DFT results

Formula; Symmetry; Functional; ΔEf [eV atom⁻¹]
tetragonal AgBiPdF₆; P4₂nm; r²SCAN; -1.82
Ca2Pd3Al9; C2/c; r²SCAN; -0.66
trigonal TlFeTeO₆; P3̄1c; r2SCAN+U; -1.26
orthorhombic Cr₂SnPoO₈; Cmmm; r2SCAN+U; -1.71
C26H18Br4CuN4O2; P-1; r2SCAN+rVV10; -0.09
tetragonal Ho₂Pd₂Pb; P4/mbm; r²SCAN; -0.93
rhombohedral LaPd₆Al₁₂; R3̄m; r²SCAN; -0.65
monoclinic Hf₃Ni₃PdAs₄; Pm; r²SCAN; -0.80
Tl3CuCd2F9; C2/m; r²SCAN; -2.13
rhombohedral Tl₂FeIrO₆; R3̄; r2SCAN+U; -1.03
tetragonal LaAcO₂Se; I4mm; r²SCAN; -3.37
trigonal CsAm(SO₄)₂; P3̄; r²SCAN; -2.10
orthorhombic Sc₃O₂F₅; Pnma; r²SCAN; -4.14
orthorhombic Sc₄GeSiN; Cmcm; r²SCAN; -1.17
triclinic FeV₃O₈; P1̄; r2SCAN+U; -2.25
hexagonal DyRh₃Si₂; P6/mmm; r²SCAN; -1.09
monoclinic Ag₅Au₅Zn₂; C2/m; r²SCAN; -0.10
monoclinic RbCu₃F₆; C2; r²SCAN; -1.93
NbPd6Cu; P4/mmm; r²SCAN; -0.30
monoclinic tripotassium hydrogen diselenate (K₃HSe₂O₈); C2/c; r²SCAN; -1.38
Mg4Pt2Ag3; C2/m; r²SCAN; -0.47
SrYCuTe2S; Cmcm; r2SCAN+rVV10; -1.59
La5Al2Ge2; Cmce; r²SCAN; -0.65
orthorhombic Ba₂Ge₅N₈; Pmn2₁; r²SCAN; -0.50
rhombohedral RbK₂AsCl₆; R3; r2SCAN+rVV10; -1.70
Ba6Sb3O; Cmc21; r2SCAN+rVV10; -1.49
tetragonal Ti₅NbIr₂; P4̄m2; r²SCAN; -0.61
orthorhombic BaHo₂Te₄; Pnma; r2SCAN+rVV10; -1.83
rhombohedral TaV₂MoO₆; R3; r2SCAN+U; -2.50
orthorhombic Ca₂RhGe; Amm2; r²SCAN; -0.64
monoclinic Bi₃TcO₇; P2₁; r²SCAN; -1.38
rhombohedral LaMgPdAg; R3m; r²SCAN; -0.52